Simulation summary

Within RPBE, carborundum (space group P63mc) (4H polytype, in shear on (0001) along [2-1-10], other stresses relaxed) (remark: not checked against measurements) is found to have a γ_eng at τ_peak of 31.5 %.
polar orthorhombic (Pca21) HfO2 with Sn on 6.25% of the cation sites (stress-free, one quasi-random Hf30Sn2O64 cell, uniform polarization reversal through the tetragonal structure) was studied in r2SCAN+rVV10, where its volume per cation site at the transition state equals 33.30 Å³ and its calculated band gap (at the transition state) equals 4.7 eV.